DFT results

When NaAuTe2 [C2/m] (-1% biaxial strain in the (001) plane) is calculated with SOGGA, the density of states within about 0.2 eV of the Fermi level is 0.181 states/eV per atom, the mean Fermi velocity is 8.539 10⁵ m/s, the energy relative to the unstrained cell is 1.167 meV/atom and the mean in-plane stress, positive in tension is -0.569 GPa.
We ran LDA on cubic yttrium monobismuthide (YBi) [Pm-3m] and found that its density of states within about 0.2 eV of the Fermi level is 1.082 states/eV per atom.
We ran HSE06 on trigonal ZrV<sub>2</sub>SiC<sub>4</sub> [P3m1] (in the ZrMo<sub>2</sub>SiC<sub>4</sub> lattice) and found that its density of states within about 0.2 eV of the Fermi level is 0.083 states/eV per atom, its spin polarisation near the Fermi level is 99.42 % and its largest spin moment on one atom is 1.244 μB.
We ran WC on a free-standing 2D crystal of ZrSnS<sub>2</sub>Se<sub>2</sub> (biaxially strained in plane by +0.5%) and found that its density of states within about 0.2 eV of the Fermi level is 0.141 states/eV per atom.
We ran MS-PBEl on rhombohedral MnCu<sub>2</sub>TeO<sub>6</sub> [R3] (+1.5% biaxial strain parallel to (0001), zero out-of-plane strain) and found that its density of states within about 0.2 eV of the Fermi level is 0.619 states/eV per atom, its spin polarisation near the Fermi level is -27.45 % and its largest spin moment on one atom is 2.737 μB.
When Zr2Nb2Ge3 [C2/m] (+2.25% biaxial strain in the (001) plane, other dimensions held) is calculated with PBEsol, the density of states within about 0.2 eV of the Fermi level is 0.459 states/eV per atom, the energy relative to the unstrained cell is 16.77 meV/atom and the mean in-plane stress, positive in tension is 6.246 GPa.
We ran LDA (VWN) on tetragonal TiCoCu [I4mm] (under 7.5 GPa) and found that its density of states within about 0.2 eV of the Fermi level is 0.843 states/eV per atom, its mean Fermi velocity is 1.942 10⁵ m/s and its largest spin moment on one atom is 0.000 μB.
We ran r²SCAN on cubic uranium monoarsenide (UAs) [Pm-3m] and found that its density of states within about 0.2 eV of the Fermi level is 0.627 states/eV per atom, its mean Fermi velocity is 1.647 10⁵ m/s, its spin polarisation near the Fermi level is 90.29 %, its shear modulus (Hill average) is 37.96 GPa, its Young's modulus (Hill average) is 101.3 GPa and its elastic constant C11 is 189.6 GPa.
When tetragonal HfTe [P4/nmm] ((001)-plane biaxial strain: +1.2%) is calculated with HSE06+D3(BJ) (remark: doubtful: it relaxed to a cell whose proportions differ from the given one's by over 8%), the density of states within about 0.2 eV of the Fermi level is 0.331 states/eV per atom, the mean Fermi velocity is 3.618 10⁵ m/s, the energy relative to the unstrained cell is 3.490 meV/atom and the mean in-plane stress, positive in tension is 2.440 GPa.
We ran LDA on tetragonal NpAsTe [P4/nmm] (+2% axial strain in the [001] direction) and found that its density of states within about 0.2 eV of the Fermi level is 2.939 states/eV per atom, its spin polarisation near the Fermi level is 93.08 % and its largest spin moment on one atom is 3.540 μB.
We ran r²SCAN on orthorhombic Mn<sub>3</sub>Ni<sub>5</sub> [Cmmm] (-1% axial strain in the [010] direction) and found that its density of states within about 0.2 eV of the Fermi level is 0.454 states/eV per atom, its spin polarisation near the Fermi level is -27.71 % and its largest spin moment on one atom is 3.628 μB.
When cubic BaSrCrSnO<sub>6</sub> [F-43m] ((001)-plane biaxial strain: +3%) is calculated with r²SCAN, the density of states within about 0.2 eV of the Fermi level is 0.398 states/eV per atom, the spin polarisation near the Fermi level is 100 %, the largest spin moment on one atom is 2.122 μB, the energy relative to the unstrained cell is 18.09 meV/atom and the mean in-plane stress, positive in tension is 8.083 GPa.
When cubic Li<sub>2</sub>NiIn [F-43m] (in the Li<sub>2</sub>PtIn lattice) is calculated with PBEsol, the density of states within about 0.2 eV of the Fermi level is 0.498 states/eV per atom, the mean Fermi velocity is 6.451 10⁵ m/s, the largest spin moment on one atom is 0.000 μB, the Poisson's ratio (Hill average) is 0.256, the longitudinal speed of sound in a polycrystal is 3.952 km/s and the transverse speed of sound in a polycrystal is 2.263 km/s.
We ran r²SCAN on hexagonal MnWP<sub>2</sub> [P6<sub>3</sub>/mmc] and found that its density of states within about 0.2 eV of the Fermi level is 0.437 states/eV per atom and its largest spin moment on one atom is 2.617 μB.
When WIrO4 [Cmmm] (+1% biaxial strain in the (100) plane) is calculated with LDA (VWN), the density of states within about 0.2 eV of the Fermi level is 0.298 states/eV per atom.
When tetragonal CuSnSb<sub>2</sub> [I-42d] is calculated with PBEsol, the density of states within about 0.2 eV of the Fermi level is 0.509 states/eV per atom.
When rock-salt TaC [Fm-3m] (+0.8% biaxial strain in the (001) plane) is calculated with PBEsol, the density of states within about 0.2 eV of the Fermi level is 0.309 states/eV per atom, the mean Fermi velocity is 9.661 10⁵ m/s, the energy relative to the unstrained cell is 3.759 meV/atom and the mean in-plane stress, positive in tension is 6.858 GPa.
When orthorhombic Nb<sub>2</sub>Fe<sub>7</sub> [Fmmm] is calculated with r²SCAN, the density of states within about 0.2 eV of the Fermi level is 0.622 states/eV per atom, the spin polarisation near the Fermi level is -17.95 % and the largest spin moment on one atom is 2.384 μB.
We ran r²SCAN on monoclinic Co<sub>2</sub>Ag<sub>2</sub>Ir<sub>3</sub> [Cm] ((001)-plane biaxial strain: +1.6%) and found that its density of states within about 0.2 eV of the Fermi level is 0.776 states/eV per atom, its spin polarisation near the Fermi level is -35.50 % and its largest spin moment on one atom is 2.166 μB.
We ran r²SCAN on trigonal Fe<sub>6</sub>BN<sub>2</sub> [P-31m] (under 15 GPa) and found that its density of states within about 0.2 eV of the Fermi level is 0.535 states/eV per atom, its spin polarisation near the Fermi level is -32.76 % and its largest spin moment on one atom is 2.542 μB.
We ran PBEsol on rhombohedral Pd<sub>6</sub>Se [R-3m] and found that its density of states within about 0.2 eV of the Fermi level is 0.776 states/eV per atom.
When tetragonal BaIrPb [P4/nmm] is calculated with OFR2, the density of states within about 0.2 eV of the Fermi level is 0.729 states/eV per atom.
We ran v2-sregTM on monoclinic Al<sub>5</sub>NAs<sub>3</sub>Sb [Cm] and found that its density of states within about 0.2 eV of the Fermi level is 0.051 states/eV per atom.
When tetragonal Sr<sub>2</sub>Pd<sub>4</sub>As<sub>3</sub>Pb [P-4m2] (-2.25% biaxial strain parallel to (110), zero out-of-plane strain) is calculated with PBEsol, the density of states within about 0.2 eV of the Fermi level is 0.532 states/eV per atom and the mean in-plane stress, positive in tension is -5.388 GPa.
We ran r²SCAN on SiTa [I-4m2] and found that its density of states within about 0.2 eV of the Fermi level is 0.468 states/eV per atom and its mean Fermi velocity is 6.975 10⁵ m/s.
When Ti3Au [P4/mmm] (on the lattice of Zr3Au) is calculated with r2SCAN+rVV10, the density of states within about 0.2 eV of the Fermi level is 1.292 states/eV per atom and the mean Fermi velocity is 1.722 10⁵ m/s.
We ran r2SCAN+rVV10 on CrB-type VB [Cmcm] (-4.5% uniaxial strain along [010]) and found that its density of states within about 0.2 eV of the Fermi level is 0.271 states/eV per atom and its mean Fermi velocity is 3.804 10⁵ m/s.
We ran r²SCAN on rhombohedral RbIn<sub>2</sub>TiCl<sub>6</sub> [R3] (+1.5% biaxial strain parallel to (0001), zero out-of-plane strain) and found that its density of states within about 0.2 eV of the Fermi level is 0.509 states/eV per atom, its spin polarisation near the Fermi level is 100 % and its largest spin moment on one atom is 0.816 μB.
When tetragonal FeIr<sub>4</sub>AgGa<sub>2</sub> [P4/mmm] is calculated with PBEsol, the density of states within about 0.2 eV of the Fermi level is 0.582 states/eV per atom, the spin polarisation near the Fermi level is 3.54 %, the largest spin moment on one atom is 3.071 μB, the magnetocrystalline anisotropy (positive for an easy axis) is -0.453 meV/atom, the magnetocrystalline anisotropy per volume (positive for an easy axis) is -5.173 MJ/m³ and the orbital moment of the most magnetic element is 0.086 μB.
We ran r²SCAN on rhombohedral CoAg [R-3m] ((0001)-plane biaxial strain: +0.8%) and found that its density of states within about 0.2 eV of the Fermi level is 0.534 states/eV per atom, its mean Fermi velocity is 5.339 10⁵ m/s, its spin polarisation near the Fermi level is -52.86 %, its largest spin moment on one atom is 2.062 μB, its orbital moment of the most magnetic element is 0.106 μB and its energy relative to the unstrained cell is 2.008 meV/atom.
We ran LDA on PdAuCu3 [C2/c] (+1.5% shear strain between [010] and [100]) and found that its density of states within about 0.2 eV of the Fermi level is 0.301 states/eV per atom.
When orthorhombic CaIrSn<sub>2</sub> [Cmcm] ([010]–[001] shear strain: +1.5%) is calculated with PBEsol, the density of states within about 0.2 eV of the Fermi level is 0.370 states/eV per atom, the energy relative to the unstrained cell is 0.689 meV/atom and the shear stress is 0.669 GPa.